Computed values

PtSSe(S-Pt-Se)/ZrS2, halfway between AbC AbC and AbC BcA, PtSSe on top and its atoms listed from the bottom, site order bottom to top, uppercase = anion, coherently strained layers by LDA (remark: not checked against measurements) → stacking energy relative to AbC AbC 49.67 meV per unit cell, vertical distance between the nearest atomic planes of adjacent layers 2.854 Å, electrostatic potential of the top vacuum region relative to the bottom one 683.3 mV
one O2 molecule on free-standing monolayer h-BN with a triangular nine-atom hole (six B and three N) whose 9 rim atoms each carry one H, in its physisorption well by r2SCAN+rVV10 → calculated gap between the highest occupied and lowest unoccupied states at Γ for a sheet supercell of 96 atoms 0.95 eV
bare Rh(111), surface Rh atom (bonded to 9 Rh, and to Si of the adsorbate; 0.1 Å above the adsorbate-free surface's top heavy atom; one of 2 alike) beside reacted SiH2 (split into SiH (on Rh) and H (on Rh)), coverage 1.01 per nm² by PBEsol ΔSCF on r2SCAN+rVV10 geometries (remark: its lab check passed, but had no case like this; other products may be lower) → Rh 3d5/2 binding energy (referenced to the Fermi level, calibrated to one measured line) 306.91 eV, Rh 3d5/2 BE shift from the substrate signal -0.31 eV
clean (0001) surface of cobalt, surface Co atom (bonded to 9 Co, and to C and 2 Co of the adsorbate; 0.1 Å above the adsorbate-free surface's top heavy atom) beside the adsorbed product of the step CCTBA → CO* + C11H10Co2O5* (CCTBA dissociates at its Co-C bond), adsorbate coverage of 1.19 per nm² by r2SCAN ΔSCF on r2SCAN+rVV10 geometries (remark: its lab check passed, but had no case like this; the product may have lower forms; about the mean of a spin-split line) → Co 2p3/2 BE shift from the substrate signal -0.03 eV, initial-state component of the Co 2p3/2 binding energy shift with respect to the substrate line 0.00 eV, final-state relaxation term in BE(Co 2p3/2) − BE(substrate Co 2p3/2) -0.03 eV
gaseous SiPhF3, name: trifluoro(phenyl)silane by G0W0@ωB97X-D3(BJ)//ωB97X-D3(BJ) → electron binding energy of occupied level 7, numbered downward from the highest with degenerate levels taken together 15.4 eV, electron binding energy of occupied level 8, numbered downward from the highest with degenerate levels taken together 15.8 eV, electron binding energy of occupied level 9, numbered downward from the highest with degenerate levels taken together 16.1 eV, electron binding energy of occupied level 10, numbered downward from the highest with degenerate levels taken together 16.3 eV, electron binding energy of occupied level 11, numbered downward from the highest with degenerate levels taken together 16.3 eV, electron binding energy of occupied level 12, numbered downward from the highest with degenerate levels taken together 17.0 eV
4H-SiC(000-1), with one H on each top C atom, etch step (*Si)3CH + I(g) → (*Si)3C• + HI(g) (I• taking H), 0.98 nm² cell by RPBE//r2SCAN+rVV10 (remark: not checked against measurements; on the hexagonally stacked one of this polytype's two terraces; without the halogen atom's spin-orbit coupling) → overall reaction energy, separated reactants to separated products 0.93 eV
reaction Cu(Cp)* → Cu(cyclo[CCHCHCHCH])* + H* on Al/Cu-terminated η2-CuAl(001) (axes b < c < a) by RPBE//rev-vdW-DF2 (remark: this method puts whole depositions too far uphill) → ΔEr (each adsorbed species calculated separately) 0.35 eV
RhSi in Pnma, freestanding [001]-oriented nanowire, 0.84 nm in diameter,, Rh13Si13 per period, 26 atoms in total by PBEsol on rescaled r2SCAN geometries (remark: this method missed its lab check on elements' work functions; partly reconstructed from the ideal cut) → work function 4.71 eV
Mo in Im-3m, Hf randomly substituted for Mo, 12.0 defects per 100 lattice sites by PBEsol → shortest Hf–Hf distance 2.79 Å, d_min(Hf–Mo) 2.69 Å, shortest Mo–Mo distance 2.60 Å
H-passivated Si(100)-2×1 surface made up of H–Si–Si–H dimers, band of the C-O stretch of O bonded to C and Ir (mixed with the antisymmetric deformation of CH3 bonded to C; C-C stretch of CH bonded to two C; the lower in wavenumber of 2 such; one mode per cell) at the reacting site after the step Si-H* + Ir(acac)3 → Si-Ir(acac)2* + Hacac, 1.2 nm² supercell by PBEsol (remark: the product may have lower forms) → harmonic frequency 1371 cm⁻¹
gas-phase protolysis YCp3 + HI → YCp2I + CpH by transition-state theory with Eckart tunneling on ωB97M-V//ωB97X-D3(BJ) (remark: this method missed its lab check on rates) → high-pressure-limit log₁₀(reaction efficiency per collision) at 100 °C -4.7, high-pressure-limit log₁₀(reaction efficiency per collision) at 200 °C -4.5, high-pressure-limit log₁₀(reaction efficiency per collision) at 300 °C -4.4, high-pressure-limit log₁₀(reaction efficiency per collision) at 400 °C -4.3
fluorine-terminated m-HfO2(-111) with a F surface density of 18.3 nm⁻², reaction Hf* + 4 F* + 2 H(Me2amd)(g) → Hf vacancy + HfF2(Me2amd)2(g) + 2 HF(g) (Me2amd = N,N'-dimethylacetamidinate) at a top Hf atom (originally bonded to 6 F; already out on the surface, 6.3 Å from its lattice site), rebuilt surface, 1.31 nm² simulation cell by ωB97M-V//r2SCAN+rVV10 (remark: r2SCAN+rVV10 missed its lab check on which materials etch; the surface has many rebuilt forms, and lower ones may exist; the surface is metastable, as it has a lower form) → overall reaction energy, normalized per atom removed 3.11 eV
(CH3)2NNH2 on Ru(0001) with 1.3 hfac nm⁻² preadsorbed, 1.59 nm² cell, hfac: hexafluoroacetylacetonate by RPBE//rev-vdW-DF2 (remark: the same calculation in rev-vdW-DF2 missed its lab check on clean surfaces) → adsorption energy, with more negative values meaning stronger binding -0.94 eV
4-layer GaSe with stacking sequence AbbA-BccB-CaaC-BccB, sites labeled bottom to top, uppercase for anions and lowercase for cations by optB86b-vdW (remark: not checked against measurements) → lattice constant (fixed at the monolayer value) 3.773 Å, electrostatic potential of the top vacuum region relative to the bottom one -23.4 mV, out-of-plane dipole moment per unit area P_2D (positive upward) -0.207 pC/m
hydroxylated monoclinic ZrO2 (001) facet with 7.5 μ-OH groups per nm², N atom (in C7H12HfNO; bonded to 2 C and Hf; accepting an H bond from O) of the adsorbed product of the step O-Hf(C5H5)(NMe2)2* + H2O → O-Hf(C5H5)(NMe2)(OH)* + HNMe2 (earlier: HfCp(NMe2)3 binds at O-H and loses NMe2 as HNMe2), adsorbate coverage of 0.93 per nm² by r2SCAN ΔSCF on r2SCAN+rVV10 geometries (remark: its lab check passed, but had no case like this; the product may have lower forms) → EB(N 1s) (adsorbate-free surface E_vac = 0, calibrated to one experimental line) 402.33 eV
amorphous In-Zn oxide (In:Zn = 1:2), H atom (neighbours Zn at 1.64 Å (which has 3 O), In at 2.18 Å (5 O); nearest O at 2.56 and 2.60 Å) at interstitial H (charge -1; as H on metal; nearest metals Zn at 1.6 Å, In at 2.2 Å, Zn at 2.4 Å, Zn at 3.1 Å and In at 3.3 Å) by HSE06 on r2SCAN geometries (remark: such values missed their lab check, which had only other elements; a learned potential made the glass; usually not the lowest form at this charge) → ²H quadrupole coupling constant C_Q 0.043 MHz, EFG asymmetry parameter η 0.41
zinc-blende InP in F-43m, P on In's site next to P on In's site, charge +2 by r²SCAN → net Bader charge of one phosphorus atom located 4.4 Å from the centre of the defect -0.57 e, net Bader charge of one indium atom located 4.6 Å from the centre of the defect 0.82 e, mean QTAIM charge q(In) of 2 atoms 5.4 Å from the centre of the defect 0.82 e, mean QTAIM charge q(In) of 2 atoms 5.5 Å from the centre of the defect 0.82 e
amorphous gallium zinc oxide with an atomic Ga:Zn ratio of 2:1, O atom (neighbours Ga at 1.90 Å (which has 4 O), Ga at 1.90 Å (4 O), Ga at 1.95 Å (4 O); 2.37 Å from the defect) at an O vacancy (charge +2; the missing O was bonded to 2 Ga and 2 Zn; nearest metals Ga at 2.2 Å, Zn at 2.4 Å, Ga at 2.4 Å, Zn at 2.7 Å and Zn at 2.8 Å) by r2SCAN ΔSCF (remark: not checked against measurements; a learned potential made the glass; without the cell's charged background, about 0.2 eV higher per unit of positive charge) → O 1s core-level shift (CLS) from the mean O binding energy in the pristine film 0.59 eV
vacant O site near the interface of orthorhombic-phase Hf0.5Zr0.5O2(100) on amorphous Al2O3, 2.8 Å from interface 2 on the o-Hf0.5Zr0.5O2 side, site with 2 Hf and 2 Zr neighbours by HISS (remark: one site in one model; the same calculation in HSE06 missed its lab check) → Hubbard U of the defect level, U_eff, with q = +1 as the middle charge state 0.14 eV, Hubbard U of the defect level, U_eff, with q = 0 as the middle charge state 1.34 eV, Hubbard U of the defect level, U_eff, with q = -1 as the middle charge state 0.33 eV
pristine MgO(100), Cl atom (in Cl3Ti; bonded to Ti, and to Mg of the surface) of the adsorbed product of the step TiCl4 → TiCl3* + Cl*, adsorbate coverage of 0.71 per nm² by HSE06 ΔSCF on r2SCAN+rVV10 geometries (remark: its lab check passed, but had no case like this; the product may have lower forms) → EB(Cl 2p3/2) (adsorbate-free surface E_vac = 0, calibrated to one experimental line) 202.51 eV
Na-substituted SrHfO3 perovskite (2 Na replacing Sr, 1 O vacancy, 8-f.u. cell), lowest-energy configuration found, zero stress, space group Pm, pseudocubic axes a ≤ b ≤ c, single-domain response at 0 K and constant strain by LDA (remark: the same calculation in r2SCAN+rVV10 missed its lab check) → smallest eigenvalue of the static dielectric tensor 22.2, middle eigenvalue of the static dielectric tensor 26.8, largest principal component of the total (electronic + ionic) static dielectric tensor 28.1
amorphous SiO2 (4.1 OH/nm²), etch step (*O)2Si(OH)2 + HF(g) + NH3(g) → (*O)SiF(OH)2 + *OH + NH3(g) (HF breaking the Si-O back bond, with NH3 as the proton's relay), Si site, starting Si-O bonds (Å): 1.60, 1.63, 1.64, 1.64, cell 1.45 nm² by RPBE//r2SCAN+rVV10 (remark: r2SCAN+rVV10 missed its lab check on barriers; a better way to the gas may need less; a higher saddle may lie on the way; one patch of a glass that a learned potential made; one site of one small amorphous model; the saddle covers only a later part of the step; the surface is metastable, as it has a lower form) → effective barrier including desorption, defined as the largest rise from any state to a later state 1.02 eV
Al3Ti in I4/mmm, Cr-on-Al substitution, energetically preferred site among the inequivalent ones by optB86b-vdW on r2SCAN geometries (remark: not checked against measurements) → heat of solution of chromium (references: bulk Cr and bulk Al) 1.55 eV
Au_i in amorphous La2O3, Fermi level in the centre of the gap by PBEsol on r2SCAN geometries (remark: not checked against measurements; a learned potential made the glass) → lowest-energy charge state 1 e
W(110) surface reaction step Al(CH3)3(s) + WO2Cl2(s) → Al(CH3)3Cl(s) + WO2Cl(s), with (s) denoting an adsorbed surface species by harmonic transition-state theory on RPBE//rev-vdW-DF2 (remark: a pose with a barely broken bond is lower; close to its periodic image, so may depend on the cell's size; only an estimate, as no saddle converged; further bonds break past the saddle) → log10 of the site-normalized forward rate constant in s⁻¹ at unit coverages, 200 °C -6.9, log10 of the site-normalized forward rate constant in s⁻¹ at unit coverages, 300 °C -3.4, log10 of the site-normalized forward rate constant in s⁻¹ at unit coverages, 400 °C -0.9
zincblende SiGe in F-43m, complex formed by an O interstitial defect and a B-on-Ge substitution, an ordered alloy, charge -1, Cs symmetry, local vibrational mode: the 4th highest of 11 by r²SCAN → ¹¹B→¹⁰B isotope shift of the harmonic frequency for the defect's B atom 23.1 cm⁻¹, Δω_harm (²⁸Si→³⁰Si, one Si at 2.11 Å from defect B) -2.0 cm⁻¹
(0001)-oriented wurtzite Ga0.67Sc0.33N between short-circuited hafnium-terminated HfN(111) electrodes, 8 cation planes, zigzag-chain alloy, strained NaCl-structure HfN electrodes, single domain, cation planes numbered from the interface behind the polarization by r2SCAN+rVV10 (remark: not checked against measurements; an interface reacted) → LDOS at EF (cation plane 7) 0.13 per eV per cation, LDOS at EF (cation plane 8) 0.33 per eV per cation
HfO2(-111) (monoclinic, hydroxylated, terminal OH 2.3/nm², bridging OH 2.3/nm²), band of the antisymmetric Ru-C stretch of CH bonded to two C and Ru (one mode per cell) at the reacting site after the step O-H* + RuCp2 → O-Ru(C5H5)* + CpH, 1.3 nm² supercell by r2SCAN+rVV10 (remark: not checked against measurements; the product may have lower forms; less sure, as it couples to atoms that were held) → IR intensity per cell with the field normal to the surface 1.3 km/mol
beta-Ga2O3 in C2/m, complex formed by a Zr-on-Ga substitution and a Fe-on-Ga substitution, ground-state configuration in each charge state by r²SCAN (remark: not checked against measurements) → donor level (+1/0) above Ev 2.56 eV, pressure coefficient of the (+1/0) charge transition level with respect to the valence band edge 14 meV/GPa, ∂(E_CBM − ε(+1/0))/∂P 31 meV/GPa
clean β-Mo2N-structure W2N(001), tetragonal phase, ordered monolayer of the thiol C8H18S (R-SH → RS* + ½ H2, R = octyl), 5.46 molecules/nm², 1 per cell by rev-vdW-DF2 (remark: this kind of calculation missed its lab check; such tilts were far too large) → cant angle of the chains from the surface normal 22 °
Os in P6_3/mmc, magnesium impurity atoms dissolved by PBEsol on r2SCAN geometries (remark: the same calculation in r2SCAN missed its lab check on differences between solutes) → equilibrium vacancy-mechanism diffusion activation energy Q, measured from its lowest-energy site 6.33 eV
clean rutile TiO2 (110) surface, ordered monolayer of the carboxylic acid C3H6O2 (R-COOH → RCOO* + H*, R = ethyl, H* on a surface anion) by BEEF-vdW on rev-vdW-DF2 geometries (remark: not checked against measurements; sensitive to the slab's thickness; a small difference, which magnifies errors; at one density or more, not every molecule is bonded to the surface; at one density or more, protons moved, so the layer isn't quite the equation's product) → differential reaction energy per molecule from 3.49 to 5.23 molecules/nm² (negative = favorable) -0.8 eV